First-principles data

r2SCAN+rVV10 run on pristine copper (111) substrate, surface Cu atom (bonded to H and 9 Cu, and to Si of the adsorbate; 0.1 Å above the adsorbate-free surface's top heavy atom) beside the adsorbed product of the step SiH2Cl2 → SiH2Cl* + Cl*, coverage = 1.14/nm2 (remark: the product may have lower forms) finished: bond length Cu-H = 1.74 Å, shortest bond length Cu-Cu = 2.48 Å, longest bond length Cu-Cu = 2.59 Å, bond length Cu-Si (to the adsorbate) = 2.37 Å